When Sc3BiSeS (Pmmm, #47) (superlattice with 1/1 periodicity) is calculated with DFT-PBEsol, the formation energy per atom is -1.38 eV/atom.
When VMoB3 (C2/m, #12) (superlattice with 2/2 periodicity) is calculated with DFT-HSE06, the D(E) averaged from about 0.4 eV below to about 0.4 eV above EF is 0.279 states/eV per atom.
When Y3TiO (Pm-3m, #221) is calculated with DFT-PBEsol, the formation energy per atom is -1.09 eV/atom.
We ran HISS on CoSnPb (P4/mbm) (1 + 1 superlattice) and found that its D(E) averaged from about 0.4 eV below to about 0.4 eV above EF is 0.382 states/eV per atom.
When LuScCu2Si2 (P-3m1) (1 + 1 superlattice) is calculated with DFT-r2SCAN, the D(E) averaged from about 0.4 eV below to about 0.4 eV above EF is 0.376 states/eV per atom.
When YCrO4 (I41/amd) is calculated with mTASK, the D(E) averaged from about 0.4 eV below to about 0.4 eV above EF is 0.327 states/eV per atom, the spin polarization ratio near the Fermi energy is 100 % and the highest spin magnetic moment among all atomic sites is 1.171 Bohr magnetons.
We ran DFT-HSE06 on Ni2Pd2Au (Pmmm, #47) (superlattice with 1/1 periodicity) and found that its calculated band gap is 0.00 eV.
We ran DFT-r2SCAN on rock-salt tantalum monocarbide (Fm-3m, #225) and found that its bulk elastic modulus is 341 GPa. Experimentally, it has a bulk modulus of 330 GPa (298 K, isothermal).
When Sn6TeSe (Pmmm, #47) (superlattice with 1/1 periodicity) is calculated with DFT (LDA) (remark: doubtful), the D(E) averaged from about 0.4 eV below to about 0.4 eV above EF is 0.457 states/eV per atom.
We ran OFR2 on TaNbV4 (F-43m) and found that its formation energy per atom is -0.08 eV/atom.
We ran WC on Zr6Ga2CN (C2/m, #12) (superlattice with 1/1 periodicity) (remark: doubtful: it includes the strain energy of another functional's geometry) and found that its formation energy per atom is -1.01 eV/atom.
We ran DFT-PBEsol on V2Rh (C2/m, #12) and found that its cell volume per atom is 13.1 Å3/atom.
We ran optPBE-vdW on CrHfTaC3 (Imm2, #44) and found that its magnetization M is 0.33 μB per atom.
When Al2Ga2N2PAs (Amm2, #38) (superlattice with 1/1 periodicity) is calculated with DFT-PBEsol, the D(E) averaged from about 0.4 eV below to about 0.4 eV above EF is 0.104 states/eV per atom.
We ran DFT-PBEsol on CuCNSe (R3m, #160) and found that its electron effective mass is 0.47 m0.
We ran vdW-DF3-opt2 on a two-dimensional structure of tantalum diselenide (bilayer, parallel stacking, Se over Se) and found that its E_vac − EF is 4.99 eV.
When CaYSe2 (P4/mmm, #123) is calculated with MACE-MPA-0 (machine-learned potential), the cell volume per atom is 24.9 Å3/atom.
When rhombohedral BiAlO3 (R3c, #161) is calculated with DFT-HSE06, the calculated band gap is 4.22 eV.
When BaFeCoP2 (I-4m2, #119) is calculated with DFT (LDA), the calculated band gap is 0.00 eV.
When CoSi2 (I4/mcm) is calculated with DFT-PBEsol, the calculated band gap is 0.00 eV.
When NiAuSn4 (P4/mmm, #123) is calculated with BEEF-vdW, the D(E) averaged from about 0.4 eV below to about 0.4 eV above EF is 0.457 states/eV per atom.
We ran DFT-r2SCAN on Ir3NiAu (P2/m, #10) (superlattice with 1/1 periodicity) and found that its cell volume per atom is 14.3 Å3/atom.
We ran DFT-HSE06 on MoW3 (Immm, #71) and found that its D(E) averaged from about 0.4 eV below to about 0.4 eV above EF is 0.364 states/eV per atom.
When ZrMnZn3Hg (R3m) is calculated with DFT-PBEsol, the magnetization M is 0.20 μB per atom.
When Fe2PtPdGe2 (P4mm) is calculated with PBEsol+DMFT, the calculated band gap is 0.00 eV.
We ran DFT (LDA) on MgPtAl (P63/mmc, #194) and found that its calculated band gap is 0.00 eV.
We ran DFT-HSE06 on LaPd2SbP (P4/nmm) and found that its calculated band gap is 0.00 eV.
When TiPt2Se3S3 (R-3, #148) (superlattice with 2/2 periodicity) is calculated with r2SCAN+D3(BJ), the cell volume per atom is 20.7 Å3/atom.
We ran optPBE-vdW on Ga4TeSeS2 (P3m1, #156) (superlattice with 3/3 periodicity) (remark: doubtful: the gap is so narrow that the bands may be inverted) and found that its electron effective mass is 0.19 m0.
We ran DFT-PBEsol on LaScAl4 (Pmma) (2 + 2 superlattice) and found that its D(E) averaged from about 0.4 eV below to about 0.4 eV above EF is 0.567 states/eV per atom.
When A15 Nb3In is calculated with DFT-PBEsol (remark: doubtful: the average over energy may be far from the value at the Fermi level itself, and can even change the other way), the D(E) averaged from about 0.4 eV below to about 0.4 eV above EF is 1.307 states/eV per atom.
When a two-dimensional structure of Pb2Bi2S5 (parallel-stacked bilayer with S directly above non-interfacial S) is calculated with sX-LDA, the calculated band gap is 1.02 eV.